First-principles data

DD-PBE0 on r2SCAN geometries run on interstitial Mo in a-C:H (36 at.% H), defect charge 0, ensemble average over cells (remark: not checked against measurements; the glass is a bond-switching model; an electronic state is unsure; may be too low, as a lower state was found) finished: migration barrier over 10 Å from the lowest-energy site = 3.98 eV
r2SCAN run on interstitial Ca in amorphous SiOCN containing 11% H, defect charge 0, ensemble average over cells (remark: not checked against measurements; the glass is a bond-switching model) finished: migration barrier over 10 Å from the lowest-energy site = 2.24 eV
r2SCAN run on interstitial K in amorphous CaMgSi2O6, defect charge 0, ensemble average over cells (remark: not checked against measurements; a learned potential made the glass; charge or spin leaves the guest in some cells; a lower path may be missing) finished: migration barrier over 10 Å from the lowest-energy site = 2.11 eV
DD-PBE0 on r2SCAN geometries run on an extra Ni atom in amorphous SiOₓ with x = 1.5, charge 0, mean over cells (remark: not checked against measurements; the glass is a bond-switching model; an electronic state is unsure) finished: migration barrier over 10 Å from the lowest-energy site = 1.48 eV
r2SCAN run on interstitial Rh in amorphous CaMgSi2O6, defect charge 0, ensemble average over cells (remark: not checked against measurements; a learned potential made the glass; a lower path may be missing) finished: migration barrier over 10 Å from the lowest-energy site = 1.96 eV
r2SCAN run on interstitial Mg in a-C:H (36 at.% H), defect charge 0, ensemble average over cells (remark: not checked against measurements; the glass is a bond-switching model; a lower path may be missing; the glass settles at the lowest site, which raises the barrier) finished: migration barrier over 10 Å from the lowest-energy site = 2.44 eV
r2SCAN run on single La interstitial in low-density amorphous SiO2, defect charge +1, ensemble average over cells (remark: not checked against measurements; the glass is a bond-switching model; a lower path may be missing; charge or spin leaves the guest in some cells) finished: migration barrier over 10 Å from the lowest-energy site = 2.86 eV
HSE06 on r2SCAN geometries run on interstitial Pd in amorphous Si3N4, defect charge 0, ensemble average over cells (remark: not checked against measurements; a learned potential made the glass; the guest binds to a flaw of the glass in some cells; the glass settles at the lowest site, which raises the barrier) finished: migration barrier over 10 Å from the lowest-energy site = 2.66 eV
r2SCAN+rVV10 on r2SCAN geometries run on interstitial Rh atom in organosilicate glass (SiCOH) with one methyl per three Si atoms, defect charge 0, ensemble average over cells (remark: not checked against measurements; the glass is a bond-switching model) finished: migration barrier over 10 Å from the lowest-energy site = 1.50 eV
HSE06 on r2SCAN geometries run on interstitial Ni in amorphous Nb2O5, defect charge 0, ensemble average over cells (remark: not checked against measurements; a learned potential made the glass; charge or spin leaves the guest in some cells; an electronic state is unsure) finished: migration barrier over 10 Å from the lowest-energy site = 1.14 eV
PBEsol on r2SCAN geometries run on interstitial Ni in amorphous Zn2SiO4, defect charge +2, ensemble average over cells (remark: not checked against measurements; a learned potential made the glass) finished: migration barrier over 10 Å from the lowest-energy site = 2.20 eV
PBEsol on r2SCAN geometries run on extra scandium atom in organosilicate glass (SiCOH) in which every Si bears one methyl group, defect charge +1, ensemble average over cells (remark: not checked against measurements; the glass is a bond-switching model; a lower path may be missing; a saddle is unconfirmed; charge or spin leaves the guest in some cells) finished: migration barrier over 10 Å from the lowest-energy site = 4.01 eV
r2SCAN run on interstitial Al in amorphous La2Hf2O7, defect charge +3, ensemble average over cells (remark: not checked against measurements; a learned potential made the glass; a lower path may be missing) finished: migration barrier over 10 Å from the lowest-energy site = 3.13 eV
r2SCAN+rVV10 on r2SCAN geometries run on interstitial Mn in amorphous HfSiO4, defect charge 0, ensemble average over cells (remark: not checked against measurements; a learned potential made the glass; a lower path may be missing) finished: migration barrier over 10 Å from the lowest-energy site = 1.97 eV
r2SCAN run on interstitial Ni in amorphous GeS2, defect charge 0, ensemble average over cells (remark: not checked against measurements; a learned potential made the glass; the guest binds to a flaw of the glass in some cells; charge or spin leaves the guest in some cells) finished: migration barrier over 10 Å from the lowest-energy site = 1.64 eV
PBEsol on r2SCAN geometries run on interstitial Rh atom in sp²-bonded a-BN, defect charge 0, ensemble average over cells (remark: not checked against measurements; the glass is a bond-switching model; the guest binds to a flaw of the glass in some cells; may be too low, as a lower state was found) finished: migration barrier over 10 Å from the lowest-energy site = 1.44 eV